DFT results

| Formula | Symmetry | Case | Theory | Remark | Energy of formation [eV/atom] |
|---|---|---|---|---|---|
| Pb₂ZrTiO₆ | #87 | - | MACE-MPA-0 (machine-learned potential) | - | -2.50 |
| MgSnN₂ | #46 | - | MACE-MPA-0 (machine-learned potential) | - | -0.01 |
| Ca₂MnSi₃ | #191 | - | GGA-PBE | - | 0.45 |
| AlBNP | #156 | - | r2SCAN+D3(BJ)-ATM | - | -0.89 |
| TiTaNbC₃ | #164 | P3̄m1-ordered, unlike-pair fraction 33% | SevenNet-0 (machine-learned potential) | - | -0.72 |
| TaVN₂ | #187 | - | LDA | doubtful: it includes the strain energy of another functional's geometry | -1.57 |
| TaWRh6 | P4/mmm | - | GGA-PBEsol | doubtful | -0.45 |
| BaSrZr₂O₆ | #225 | - | rSCAN | - | -3.63 |
| GaBiAl2O6 | Pm | - | RPBE | doubtful: it includes the strain energy of another functional's geometry | -1.87 |
| GePS₃ | #7 | - | GGA-PBE | doubtful: it includes the strain energy of another functional's geometry | -0.25 |
| Na₅GdO₄ | #59 | - | PBE+U | - | -2.05 |
| ZrCoP | F-43m | - | MACE-MPA-0 (machine-learned potential) | - | -0.85 |